First-principles data

formula & space group & case & method & result \\
\hline
Co3 Ir1 Sc2 & R-3m & - & MACE-MPA-0 (machine-learned potential) & highest zone-center phonon frequency of the computed cell 281.9 1/cm \\
Bi3 O4 Se2 Y1 & Amm2 & - & MACE-MPA-0 (machine-learned potential) & highest zone-center phonon frequency of the computed cell 504.4 1/cm; E_mix (ref. Bi2O2Se and Y2O2Se, both I4/mmm) 13.91 meV atom⁻¹ \\
Co1 Mo3 & C2/m & - & PET-OMat-S (machine-learned potential) & highest zone-center phonon frequency of the computed cell 249.2 1/cm \\
Hf3 O8 Sn1 & P2 & - & DFT (PBEsol) & highest zone-center phonon frequency of the computed cell 756.5 1/cm; E_mix (ref. SnO2 and HfO2, both Pbcn) 9.443 meV atom⁻¹ \\
Ba4 Br3 I2 P1 & Cm & - & DFT (r2SCAN) & highest zone-center phonon frequency of the computed cell 199.7 1/cm \\
KNa2TlBr2Cl2 & P2/m & - & PBEsol+D3 & highest zone-center phonon frequency of the computed cell 206.3 1/cm; E_mix (ref. KNa2TlCl4 and KNa2TlBr4, both P2/m) 11.88 meV atom⁻¹ \\
scheelite-type yttrium orthovanadate & I41/a & - & DFT (PBEsol) & highest zone-center phonon frequency of the computed cell 829.8 1/cm \\
K1 Li1 Mg1 Te2 & Cm & - & DFT (r2SCAN) & highest zone-center phonon frequency of the computed cell 344.1 1/cm \\
In2AlGaSe4 & C2 & - & DFT (PBEsol) & highest zone-center phonon frequency of the computed cell 366.2 1/cm \\
Cl6 Mg1 Zn2 & C2/m & - & r²SCAN+D3(BJ) & highest zone-center phonon frequency of the computed cell 338.7 1/cm \\
CsRbLi2Cl4 & Amm2 & - & hybrid DFT (HSE06) & highest zone-center phonon frequency of the computed cell 358.3 1/cm \\
magnesium orthogermanate & I-42d & - & r²SCAN+D3(BJ)-ATM & highest zone-center phonon frequency of the computed cell 785.7 1/cm \\
Hf1 Ni4 Sb4 Ti1 Zr1 & I-4 & - & DFT (r2SCAN) & highest zone-center phonon frequency of the computed cell 258.4 1/cm; E_mix (ref. Hf2ZrNi4Sb4 and Ti2ZrNi4Sb4, both I-42m) 1.982 meV atom⁻¹ \\
Y2O3 & R-3c & - & HSEsol & highest zone-center phonon frequency of the computed cell 599.2 1/cm \\
Ag1 Au1 Cd2 Ga2 Te6 & P1 & - & DFT (r2SCAN) & highest zone-center phonon frequency of the computed cell 215.7 1/cm; E_mix (ref. AgCdGaTe3 and AuCdGaTe3, both Cm) 1.061 meV atom⁻¹ \\
Co2 Ge2 In1 & C2/m & - & PET-OMat-S (machine-learned potential) & highest zone-center phonon frequency of the computed cell 313.1 1/cm \\
Hg4 Mg1 Se4 Te2 Zn1 & C222 & - & DFT (r2SCAN) & highest zone-center phonon frequency of the computed cell 267.1 1/cm; E_mix (ref. Hg2ZnSe2Te and Hg2MgSe2Te, both I-4m2) -0.562 meV atom⁻¹ \\
Nb3 Sc4 Si4 V1 & I-42m & - & MACE-MPA-0 (machine-learned potential) & highest zone-center phonon frequency of the computed cell 306.0 1/cm \\
Ag1 Cd1 Cu1 S2 Se2 Sn1 & P1 & - & DFT (r2SCAN) & highest zone-center phonon frequency of the computed cell 322.7 1/cm; E_mix (ref. Ag2CdSnS2Se2 and Cu2CdSnS2Se2, both C2) -1.395 meV atom⁻¹ \\
C1 Si1 Sn2 & P3m1 & - & PET-OMat-S (machine-learned potential) & highest zone-center phonon frequency of the computed cell 492.6 1/cm \\
RbK3N4F2 & Cm & - & PET-MAD-S 1.6 (machine-learned potential) & highest zone-center phonon frequency of the computed cell 1947 1/cm; E_mix (ref. K2N2F and Rb2N2F, both C2/m) 2.591 meV atom⁻¹ \\
Ca6 F1 N1 Sn2 & Fm-3m & - & DFT (PBEsol) & highest zone-center phonon frequency of the computed cell 426.6 1/cm \\
CrTiAs2 & P-3m1 & on the lattice of CrHfAs2 & SevenNet-0 (machine-learned potential) & highest zone-center phonon frequency of the computed cell 214.2 1/cm \\
Rh3 Si2 & C2/m & - & MACE-MPA-0 (machine-learned potential) & highest zone-center phonon frequency of the computed cell 394.8 1/cm \\